DFT results

With r2SCAN, we obtain for a regular Si-Si bond with added F near the interface of nitrided SiO2 on Si(001) (in the silicon, 1.2 Å away from interface 1) (remark: one site in one model; a metastable level in HSE06; the defect moves or rebonds away from this site; the same calculation in HSE06 missed its lab check) a trap energy E_T − E_V for the +1/0 transition, referenced to the Si valence band of 0.58 eV and a trap energy E_T − E_V for the 0/-1 transition, referenced to the Si valence band of 0.62 eV.
With r2SCAN, we obtain for an O vacancy with added NH near the interface of Si4O5N2 on Si(001) (0.3 Å deep in a-Si4O5N2, measured from interface 1) (remark: one site in one model; one charge is only metastable; the passivant doesn't stay bonded at the defect; the same calculation in HSE06 missed its lab check) a trap energy E_T − E_V for the 0/-1 transition, referenced to the Si valence band of 3.30 eV.
Calculations on V_Si near the Si3N4/Si(001) interface (1.1 Å into the Si from interface 2, at a site bonded to 2 N + 2 Si) with TASK (remark: one site in one model; one charge is only metastable; includes a wider rearrangement of the stack; not converged with the cell's size; the same calculation in HSE06 missed its lab check) yield a trap energy E_T − E_V for the +2/+1 transition, referenced to the Si valence band of 1.60 eV and a trap energy E_T − E_V for the +1/0 transition, referenced to the Si valence band of -0.71 eV.